Computed values

compound & symmetry & system & functional & result \\
\hline
first intermediate in the aqueous cleavage of the B-N bond of B(OH)2-NHSiH3 (a cluster model of SiBN) by water (helped by H3PO4) & - & 3 further explicit waters, etchant at 1 mol/L, associative path; at this point: adduct & B3LYP-D4/C-PCM & distance between the central B and the leaving N 1.618 angstrom \\
second transition state in the aqueous cleavage of the B-N bond of B(OH)2-NHBH2 (a cluster model of boron nitride) by HF2⁻ & - & 3 further explicit waters, etchant at 1 mol/L, associative path; at this point: H transfer & B3LYP-D4/C-PCM & distance between the central B and the leaving N 1.587 angstrom; imaginary frequency (absolute value) 680 cm⁻¹ \\
second intermediate in the aqueous cleavage of the B-N bond of B(NH2)(OH)-NHB(NH2)2 (a cluster model of boron nitride) by acid hydrolysis with H3O⁺ & - & 3 further explicit waters, etchant at 1 mol/L, associative path; at this point: adduct & B3LYP-D4/C-PCM & distance between the central B and the leaving N 1.517 angstrom \\
cubic copper & Fm-3m & B-N interstitial pair, 108-atom host supercell & r2SCAN & B–N distance in the lowest-energy configuration found 1.37 angstrom \\
first intermediate in the aqueous cleavage of the B-N bond of B(OH)2-NHB(NH2)2 (a cluster model of boron nitride) by F⁻ & - & 3 further explicit waters, etchant at 1 mol/L, associative path; at this point: adduct & B3LYP-D4/C-PCM & distance between the central B and the leaving N 1.525 angstrom; length of the new B-F bond 1.475 angstrom; angle between the newly bound group and the leaving group at the reaction center 107 ° \\
third transition state in the aqueous cleavage of the B-N bond of B(OH)2-NHBH2 (a cluster model of boron nitride) by HF with H3O⁺ & - & 3 further explicit waters, etchant at 1 mol/L, its parts already together, associative path; at this point: H transfer & B3LYP-D4/C-PCM & distance between the central B and the leaving N 1.574 angstrom; imaginary frequency (absolute value) 1005 cm⁻¹ \\
the first transition state in the aqueous cleavage of the B-N bond of B(OH)2-NHB(NH2)2 (a cluster model of boron nitride) by acid hydrolysis with H3O⁺ & - & 3 further explicit waters, etchant at 1 mol/L, associative path; at this point: B-O forms & B3LYP-D4/C-PCM & distance between the central B and the leaving N 1.557 angstrom; imaginary frequency (absolute value) 172 cm⁻¹; forming B–O bond distance 2.070 angstrom; angle θ between the incipient bond and the bond to the leaving group (LG) 93 ° \\
first transition state in the aqueous cleavage of the B-N bond of B(OH)2-NHBH2 (a cluster model of boron nitride) by F⁻ & - & 3 further explicit waters, etchant at 1 mol/L, associative path; at this point: B-F forms & B3LYP-D4/C-PCM & distance between the central B and the leaving N 1.485 angstrom; imaginary frequency (absolute value) 231 cm⁻¹; forming B–F bond distance 2.010 angstrom; angle θ between the incipient bond and the bond to the leaving group (LG) 97 ° \\